DFT results

We ran r2SCAN + one-dimensional multiphonon theory with HSE06 coupling on the point defect O_i in ferroelectric orthorhombic HfO2 (total spin moment of 0 μB in the 0 charge state and 1 μB in the -1 charge state) (remark: a lower electronic state was found; one charge is never the lowest (negative U); from an extrapolated curve; such values missed their lab check badly, and real capture can be far faster) and found that its direct multiphonon capture cross-section at 300 K (electron capture at charge 0) is 8.1e-16 cm².
We ran HSE06-D3(BJ)//r2SCAN+rVV10 with a ωB97M-V cluster correction on the etch step (*C)3CH + H2O(g) → (*C)2CH(OH) + *CH (H2O breaking the C-C back bond) on diamond(111), with one H on each top C atom (0.88 nm² cell) (remark: r2SCAN+rVV10 missed its lab check on barriers) and found that its activation barrier (from the adsorbed state) is 6.74 eV, its transition-state energy (relative to the separated reactants) is 6.64 eV, its reverse barrier is 1.21 eV and its overall barrier (largest rise from any state to a later one) is 6.74 eV.
We ran HSE06 on C on S's site in Ge4SeS3 in P-1 (an ordered alloy, on the 2i site with 3 Ge neighbours at a mean 2.43 Å) (remark: a charge may not be stable) and found that its zero phonon line (electron capture at charge -1) is 1.19 eV, its relaxation energy (electron capture at charge -1) is 0.28 eV, its mean phonon energy (electron capture at charge -1) is 32 meV, its lower bound on the Huang Rhys factor (electron capture at charge -1) is 8.6, its classical barrier to nonradiative capture (electron capture at charge -1) is 0.77 eV and its emission peak if radiative (electron capture at charge -1) is 0.92 eV.
When a (110) slab of cubic AlN in No. 216 (18.5 Å thick slab, relaxed (1×1) surface cell, cleaved between planes 1.54 Å apart, both surfaces terminated by Al and N, topmost N atom) is calculated with r2SCAN, the outward displacement from the bulk site is -0.02 Å, the lateral displacement from the bulk site is 0.04 Å, the Bader charge is -2.34 e and the shortest N-Al distance is 1.779 Å.